First-principles data

Calculations on a neutral Ti-on-Co antisite (next to 10 Co and 2 Ti) in TiCo8 (I4/mmm) (27-atom cell) with SOGGA yield a density of states N(E) averaged over approximately E$_{F}$ ± 0.4 eV of 1.117 states/eV per atom, a near-E$_{F}$ spin polarization of -54.81 %, a net μ$_{spin}$ per cell of 28.52 Bohr magnetons and a maximum spin magnetic moment on a single atom of 1.516 Bohr magnetons.